protolytic elimination of HCl from WCl6 + HBr to form WBrCl5 in the gas phase by ωB97X-D3(BJ) -> activation entropy at 298 K and 1 bar relative to the separated reactants on the singlet surface -128.4 J/(mol K), change in zero-point energy on going from the free reactants to the singlet transition state -0.3 kJ/mol
protolytic elimination of HCl from Zr(OH)3Cl + H2O to form Zr(OH)4 in the gas phase by ωB97X-D3(BJ) -> activation entropy at 298 K and 1 bar relative to the separated reactants on the singlet surface -141.5 J/(mol K), change in zero-point energy on going from the free reactants to the singlet transition state -5.7 kJ/mol